Computed values

Calculations on an A15 PbNb3(211) slab with DFT (r2SCAN) (remark: on (211), next to Nb) yield a barrier to splitting adsorbed CH4 in r2SCAN of 0.53 eV, a barrier to splitting gaseous CH4 in r2SCAN of 0.248 eV, an energy of CH4's fragments side by side in r2SCAN of -0.93 eV and a transition-state energy for splitting CH4 in r2SCAN of 0.25 eV.

Calculations on a GaCo2Dy2(001) slab (space group Immm) with DFT (r2SCAN) (remark: on (001), C next to Dy, H to Co and Dy) yield a barrier to splitting adsorbed CH4 in r2SCAN of 0.95 eV, a barrier to splitting gaseous CH4 in r2SCAN of 0.81 eV, an energy of CH4's fragments side by side in r2SCAN of -0.89 eV and a transition-state energy for splitting CH4 in r2SCAN of 0.81 eV.

With DFT (r2SCAN), we obtain for a Cu4Sc3Ge4(121) slab (space group Immm) (remark: on (121), C next to Sc, H to Cu and Sc) a barrier to splitting adsorbed CH4 in r2SCAN of 1.34 eV, a barrier to splitting gaseous CH4 in r2SCAN of 1.096 eV and a transition-state energy for splitting CH4 in r2SCAN of 1.10 eV.

Calculations on the (111) surface of ScGe2 (space group Cmcm) with DFT (r2SCAN) (remark: on (111), C next to Sc, H to Ge and Sc) yield a barrier to splitting adsorbed CH4 in r2SCAN of 1.49 eV, a barrier to splitting gaseous CH4 in r2SCAN of 1.363 eV and a transition-state energy for splitting CH4 in r2SCAN of 1.36 eV.